Si(100)-2×1:Cl, with a single Cl on every dimer atom, reaction Cl* + SiH3Cl → H* + SiH2Cl2, 1.18 nm² surface unit cell
functional: r2SCAN+rVV10
dTS(Si–Cl) of the bond formed in the reaction: 2.44 Å
dTS(H–Si) of the bond formed in the reaction: 1.63 Å
dTS(Cl–Si) of the bond cleaved in the reaction: 2.73 Å
dTS(Si–H) of the bond cleaved in the reaction: 1.66 Å
TS imaginary frequency (lower bound): 93 cm^-1
zero-point energy correction to the transition-state energy relative to the separated reactants: 0.01 eV